Calculated properties

Ca2Ta2O7 (C2/m), (110) facet, d_slab = 10.9 Å by PET-MAD-S 1.6 (machine-learned potential) → specific surface energy 0.88 J/m2